Simulation summary

polar orthorhombic (Pca21) Hf0.5Zr0.5O2 with uncompensated vacancies on 3.12% of the O sites, (111) film at +2% biaxial strain, one quasi-random Hf16Zr16O62 cell, single domain, axis 1 the long one and 3 along the polarization as counted from fluorite by r2SCAN+rVV10 (remark: not checked against measurements) => elastic tensor component C44 85 GPa, elastic tensor component C55 77 GPa, elastic tensor component C66 117 GPa
polar orthorhombic (Pca21) HfO2 with Zr on 50% of the cation sites, with the dopants filling adjacent cation planes in turn, normal to the polar phase's b axis, stress-free, Hf16Zr16O64 cell, single domain, axis 1 the long one and 3 along the polarization as counted from fluorite by PBEsol (remark: not checked against measurements) => elastic tensor component C44 86 GPa, elastic tensor component C55 89 GPa, elastic tensor component C66 128 GPa
polar o-phase of ZrO2 (Pca2₁), (001)-oriented film, ε = -1% (biaxial), monodomain, x1 along the long cell axis, x3 along P referenced to fluorite by r2SCAN+rVV10 (remark: not checked against measurements) => elastic tensor component C44 90 GPa, elastic tensor component C55 97 GPa, elastic tensor component C66 138 GPa
Ti-doped polar orthorhombic HfO2 (Pca2₁) with Ti on 6.25% of cation sites, biaxially strained (-1%) (111) film, one Hf30Ti2O64 special quasi-random supercell, monodomain state, direction 1 the long axis and direction 3 the polar axis, with P measured from fluorite by LDA (remark: not checked against measurements) => elastic tensor component C44 96 GPa, elastic tensor component C55 105 GPa, elastic tensor component C66 148 GPa
polar orthorhombic (Pca21) Hf0.5Zr0.5O2 with La on 6.25% of the cation sites and compensating vacancies on 1.56% of the O sites, biaxially strained (-2%) (111) film, one Hf15Zr15La2O63 special quasi-random supercell, monodomain state, direction 1 the long axis and direction 3 the polar axis, with P measured from fluorite by PBEsol (remark: not checked against measurements) => elastic tensor component C44 79 GPa, elastic tensor component C55 75 GPa, elastic tensor component C66 107 GPa
polar orthorhombic (Pca21) HfO2 with Al on 3.12% of the cation sites and F on 1.56% of the anion sites, stress-free, one quasi-random Hf31AlO63F cell, single domain, axis 1 the long one and 3 along the polarization as counted from fluorite by r2SCAN+rVV10 (remark: not checked against measurements) => elastic tensor component C44 95 GPa, elastic tensor component C55 92 GPa, elastic tensor component C66 133 GPa
yttrium- and gadolinium-doped Pca2_1 Hf0.5Zr0.5O2 with the two dopants on 3.12% and 3.12% of the cation sites respectively and 1.56% of the O sites vacant for charge compensation, fully relaxed (zero stress), one Hf15Zr15YGdO63 SQS realization, single ferroelectric domain, Voigt axes 1 ∥ long lattice vector and 3 ∥ P counted from fluorite by LDA (remark: not checked against measurements) => elastic tensor component C44 86 GPa, elastic tensor component C55 85 GPa, elastic tensor component C66 121 GPa
polar orthorhombic (Pca21) ZrO2 with Nb on 12.5% of the cation sites and N on 6.25% of the anion sites, stress-free, one quasi-random Zr28Nb4O60N4 cell, single domain, axis 1 the long one and 3 along the polarization as counted from fluorite by r²SCAN (remark: not checked against measurements) => elastic tensor component C44 84 GPa, elastic tensor component C55 81 GPa, elastic tensor component C66 117 GPa